First-principles data

| formula | space group | case | functional | remark | result |
|---|---|---|---|---|---|
| α-AlF3(01-12) at its fivefold site | - | reaction Al(CH3COO)* + 2 F* → Al vacancy + AlF2(CH3COO)(g) at a top Al atom (originally bonded to 5 F), 1.92 nm² cell | rev-vdW-DF2//r2SCAN+rVV10 | not checked against measurements | desorption energy of the etch product 5.47 eV |
| wurtzite GaN | P63mc | Mn at the Ga position paired with a Ga vacancy, charge +1, spin 2, about C1 symmetry, nucleus: Ga with 4 N at 1.93 to 1.94 Å, 4.53 Å from the atom with the most spin | HSE06 hybrid DFT | a state with opposed spins is lower; the ground state is unsure; the isotropic part lacks core polarization | principal ⁶⁹Ga hyperfine value (smallest in size) -25.1 MHz; principal ⁶⁹Ga hyperfine value (middle in size) -25.6 MHz; principal ⁶⁹Ga hyperfine value (largest in size) -26.2 MHz |
| Al(CH3)3* → Al(CH3)2* + CH3* on the (110) face of RhAl, Al/Rh-terminated, with 3.0 PF3 nm⁻² preadsorbed | - | in-plane cell area 1.01 nm² | RPBE//rev-vdW-DF2 | - | reverse activation barrier from the separately adsorbed products 0.76 eV; energy of the transition state relative to the gas-phase reactant 0.48 eV |
| amorphous 1:3:2 indium-gallium-zinc oxide | - | O atom (bonded to 3 Ga and 1 Zn; 3.67 Å from the defect) at interstitial H (charge +1; as a hydroxyl; nearest metals Ga at 2.5 Å, Ga at 2.5 Å, Ga at 3.3 Å, Zn at 3.4 Å and Ga at 3.5 Å) | HSE06 on r2SCAN geometries | such values missed their lab check; a learned potential made the glass | quadrupole coupling C_Q of ¹⁷O 3.88 MHz |
| amorphous 2:1:3 indium-gallium-zinc oxide | - | O atom (of a hydroxyl; neighbours Zn at 2.06 Å (which has 4 O), In at 2.08 Å (5 O), Zn at 2.14 Å (5 O); H at 1.037 Å; 1.04 Å from the defect) at interstitial H (charge +1; as a hydroxyl; nearest metals In at 2.4 Å, Zn at 2.4 Å, Zn at 2.5 Å, Zn at 2.6 Å and Zn at 2.7 Å) | r2SCAN with a full core hole | such values missed their lab check; a learned potential made the glass | shift of the onset of the O K-edge absorption (relative to the same atom without the defect) 1.11 eV; shift of the centroid of the O K-edge absorption (relative to the same atom without the defect) 1.23 eV |
| diamond cubic Si | Fd-3m | substitutional Pt paired with a F interstitial defect, total spin moment of 1 μB in the 0 charge state and 0 μB in the -1 charge state, with a metastable structure in the 0 charge state | HSE06 hybrid DFT | such values missed their lab check | emission width at 0 K (electron capture at charge 0) 0.12 eV; emission width at 0 K (hole capture at charge -1) 0.09 eV |
| Pd2Al3 | P-3m1 | free-standing 0.64 nm diameter [10-10] nanowire, 15 atoms per repeat, as Al9Pd6, 300 K, current along the wire | r2SCAN meta-GGA | not checked against measurements; partly reconstructed from the ideal cut | ballistic conductance 3.32 G₀; ballistic conductance per cross-sectional area 0.789 ×10¹⁵ S/m²; ratio to the bulk's ballistic conductance per area 1.44; ratio to the bulk's conductivity (at the same constant relaxation time) 0.762 |
| Ni at the Ru(0001)/Ti(0001) coincidence interface | - | Γ = 1/1.01 atoms/nm², 16:13 interface supercell, twisted by 13.9°, Ti lattice strained 2.2% and 2.2% | RPBE | the same calculation in r2SCAN missed its lab check; an idealized interface, with no sites tried inside the Ti; the conductor would break within itself first | Rice-Wang change in the work of separation per solute atom (negative if embrittling) (solute on the Ti fracture surface) -0.08 eV |
| cation-codoped polar orthorhombic HfO2 containing Si (3.12% of cation sites) and Sn (3.12% of cation sites) | - | zero stress, single Hf30SiSnO64 SQS, homogeneous polarization switching via Pbcm, O ions crossing the cation planes | r2SCAN meta-GGA | the same calculation in r2SCAN+rVV10 missed its lab check; real films switch at far lower fields | intrinsic coercive field from the path's steepest slope (forward) 20.7 MV/cm; intrinsic coercive field from the path's steepest slope (backward) 21.0 MV/cm |
| NbC | Fm-3m | Na diffusion by exchange with a vacancy, substitutional on the Nb site, paired with a Nb vacancy, chemical potentials limited by the elemental phases or spontaneous vacancy formation, competing compounds neglected | r2SCAN meta-GGA | this method missed its lab check; an upper bound; diffusion in real samples may be far faster | activation energy of diffusion with equilibrium vacancies (Nb-rich) 7.81 eV; activation energy of diffusion with equilibrium vacancies (C-rich) 7.75 eV |
| cubic Y2O3 | - | N at the O position paired with a H interstitial defect, charge +1, spin 1/2, about C1 symmetry, nucleus: O with 4 Y at 2.25 to 2.34 Å, 3.02 Å from the atom with the most spin | r2SCAN on HSE06 geometries | this charge is never the stable one | quadrupole coupling eQVzz/h of ¹⁷O -1.19 MHz; net spin on the atom (in its Voronoi cell) 0.018 electrons |
| α-cristobalite SiO2(101) slab bearing 4.9 single silanols (≡Si-OH) per square nanometer of surface | - | band of the Si-O stretch of O bonded to Hf and Si (mixed with the Hf-O stretch of O bonded to Hf and Si; one mode per cell) at the reacting site before the step O-HfCl3* + H → O-HfCl2* + HCl (earlier: HfCl4 binds at O-H and loses Cl as HCl), in-plane cell area of 1.6 nm² | DFT (PBEsol) | not checked against measurements | infrared intensity (per cell, field normal to the surface) 310 km/mol |